DFT results

## alpha-quartz SiO2, B_Si–S_O pair, charge 0, C1 symmetry, local vibrational mode: the 3rd highest of 4, in a phonon gap
HSE06 at r2SCAN's lattice results
remark: its lab check passed, but had no case like this
wave number within the harmonic approximation: 950 1/cm

## Si(111), with one H on each top Si atom, gain peak (mostly the antisymmetric deformation of CH3 bonded to N; the lower in wavenumber of 2 such) in the infrared difference spectrum (after less before, reacting groups only, field normal to the surface, 20 cm-1 line width) of the step Si-H* + Hf(NEtMe)4 → Si-Hf(NEtMe)3* + HNEtMe, 1.2 nm² cell
r2SCAN+rVV10 results
remark: the product may have lower forms
wave number (harmonic): 1439 1/cm